| crystal | symmetry | method | result |
|---|---|---|---|
| trigonal CsVSbI6 | P312 | r²SCAN+U+rVV10 | hole effective mass in the ab plane 14 m0; hole mass parallel to the c-axis 32 m0 |
| monoclinic Mn(HSO4)2 | P21/c | r²SCAN+U | a-axis hole mass mh,a 3.7 m0 |
| trigonal KLaAg2Sb2 | P-3m1 | r²SCAN+rVV10 | hole effective mass in the ab plane 0.12 m0; hole mass parallel to the c-axis 2.7 m0 |
| Li2In2GeSe6 | Cc | r²SCAN+rVV10 | hole effective mass mh* at 12° to the [10−1] axis 0.94 m0; mh* along b 1.5 m0; hole effective mass mh* at 12° to the [101] axis 1.9 m0 |
| monoclinic Pb3Cu3(PO4)4 | C2/c | DFT-r2SCAN | mh* along b 2.2 m0 |
| monoclinic CuCd2NpO6 | C2/m | DFT-r2SCAN | mh* (4° from c) 2.7 m0; mh* along b 3.2 m0; mh at 4° to the (100) plane normal 13 m0 |
| orthorhombic Ni3OF5 | Amm2 | r²SCAN+U | hole mass parallel to the c-axis 0.81 m0; a-axis hole mass mh,a 9.7 m0; mh* along b 12 m0 |
| trigonal RbTbMo2O8 | P-3m1 | DFT-r2SCAN | hole effective mass in the ab plane 3.7 m0; hole mass parallel to the c-axis 4.9 m0 |
| tetragonal Na2Bi5AuO11 | P4/mbm | DFT-r2SCAN | hole effective mass in the ab plane 3.4 m0; hole mass parallel to the c-axis 0.54 m0 |
| orthorhombic CaTi2O5 | Cmcm | DFT-r2SCAN | hole mass parallel to the c-axis 0.98 m0; mh* along b 4.2 m0; a-axis hole mass mh,a 5.8 m0 |
| monoclinic AuIr(SO4)2 | C2/m | DFT-r2SCAN | mh* along b 1.0 m0; mh* (4° from c*) 2.9 m0; mh* (4° from a) 16 m0 |
| orthorhombic Gd2ZrO5 | Cmcm | DFT-r2SCAN | hole mass parallel to the c-axis 1.4 m0; a-axis hole mass mh,a 3.2 m0; mh* along b 4.2 m0 |
| monoclinic C12H16Br2N2Na2O7S2 | C2 | r²SCAN+rVV10 | mh* along b 15 m0 |
| RbUOsO6 | Imma | DFT-r2SCAN | a-axis hole mass mh,a 0.38 m0; hole mass parallel to the c-axis 5.4 m0; mh* along b 9.6 m0 |
| CaAc2VO6 | P21/c | r²SCAN+U | hole mass parallel to the c-axis 5.9 m0; mh* along b 10 m0; hole effective mass perpendicular to the bc plane 45 m0 |
| monoclinic Zn2MnTeO6 | C2/c | r²SCAN+U | mh* along b 1.6 m0; hole effective mass mh* at 4° to the [10−1] axis 4.8 m0; hole effective mass mh* at 28° to the [101] axis 14 m0 |